PBE run on Cs2Pt (space group Pnma) finished: heat of formation = -0.04 eV/atom
r2SCAN run on ordered Cs0.5Na0.5Sn (space group P21/c, No. 14) finished: mean sound velocity (Debye average) = 1.47 km/s, highest acoustic velocity v_max over all propagation directions = 2.54 km/s, minimum sound velocity over all directions = 1.19 km/s, polycrystalline acoustic impedance = 9.9 MRayl, κ_min (Cahill, 300 K) = 0.24 W/m·K